r2SCAN meta-GGA gives rhombohedral Al2O4V (R-3m) (remark: the magnetic order is undecided) a net magnetic moment of 0.00 μB per atom.